Calculations on NbN(10-11) (P-6m2)/MnPS3(001) (C2/m) with r²SCAN+rVV10 (remark: this method failed a lab check: work of separation) yield a work of separation of 2.26 J m-2. Calculations on the (101) surface of Cd2Ge2As3N in C2 with r²SCAN yield an ionisation energy of 5.20 eV. Calculations on Pnma LaInO3(110) on P63mc ZnO(11-20) with r²SCAN+rVV10 yield a work of separation of 1.69 J m-2, a minimum atom–atom distance between film and substrate of 1.92 angstrom and an interface dipole potential step ΔV of -0.527 eV. With r²SCAN+rVV10, we obtain for CoSi(100) (P213)/LiC(112) (Immm) (remark: this method failed a lab check: work of separation) a work of separation of 1.50 J m-2. Calculations on the CuAlSe2(110) (I-42d)/LuNiSb(110) (F-43m) interface with r²SCAN+rVV10 with HSE06 band edges yield a ΔE_v (CuAlSe2 relative to LuNiSb) of -1.11 eV and a ΔE_c (CuAlSe2 relative to LuNiSb) of 0.853 eV. Calculations on SnO2(110) (P42/mnm)/SiC(110) (F-43m) with r²SCAN+rVV10 yield a work of separation of 1.81 J m-2, a minimum atom–atom distance between film and substrate of 1.68 angstrom and an interface dipole potential step ΔV of 0.891 eV. With r²SCAN+rVV10, we obtain for TaO2(100) (P42/mnm)/MgGeN2(010) (Pna21) a minimum atom–atom distance between film and substrate of 1.92 angstrom and an interface dipole potential step ΔV of 0.525 eV. With r²SCAN+rVV10 with HSE06 band edges, we obtain for the CaMg2N2(10-11) (P-3m1)/CuInSe2(110) (I-42d) interface a ΔE_v (CaMg2N2 relative to CuInSe2) of -0.529 eV and a ΔE_c (CaMg2N2 relative to CuInSe2) of 2.04 eV. Calculations on SrCuAs(10-12) (P63/mmc)/RbN3(112) (I4/mcm) with r²SCAN+rVV10 yield a work of separation of 0.665 J m-2, a minimum atom–atom distance between film and substrate of 2.24 angstrom and an interface dipole potential step ΔV of 1.79 eV. Calculations on Pnma Ni3B(011) on P4/nmm ZrSiS(001) with r²SCAN+rVV10 yield a work of separation of 1.97 J m-2, a minimum atom–atom distance between film and substrate of 2.11 angstrom and a contact potential difference Φ(Ni3B) − Φ(ZrSiS) of 0.126 eV. Calculations on MoSi2 in contact with CdS(10-10) with r²SCAN with HSE06 band edges (remark: this method failed a lab check: a barrier's change between two contacts on one III–V crystal; this method failed a lab check: a barrier's change between two nitrides or other such compounds on Si or Ge) yield an n-type barrier height of 0.195 eV and a p-type barrier height of 1.97 eV. With r²SCAN+rVV10, we obtain for P-3m1 TiTe2(0001) on P-6m2 ZrTe(10-10), fit 2 a work of separation of 0.295 J m-2, a minimum atom–atom distance between film and substrate of 3.76 angstrom and a contact potential difference Φ(TiTe2) − Φ(ZrTe) of 0.345 eV. Calculations on SnS(100) (Pnma)/HfS3(001) (P21/m) with r²SCAN+rVV10 yield a work of separation of 0.287 J m-2, a minimum atom–atom distance between film and substrate of 3.45 angstrom and an interface dipole potential step ΔV of 0.0356 eV. With r²SCAN+rVV10, we obtain for R-3c LaAlO3(11-20) on I-42d CuGaSe2(110), fit 2 a work of separation of 1.33 J m-2, a minimum atom–atom distance between film and substrate of 1.88 angstrom and an interface dipole potential step ΔV of -1.58 eV. With r²SCAN+rVV10, we obtain for Sn(100) (I41/amd)/Ti2GaN(0001) (P63/mmc), fit 4 a work of separation of 3.33 J m-2, a minimum atom–atom distance between film and substrate of 2.77 angstrom and a contact potential difference Φ(Sn) − Φ(Ti2GaN) of -0.759 eV. With r²SCAN, we obtain for Ni2Si3Zr2 in C2/m a net spin moment of 0.00 μB/atom.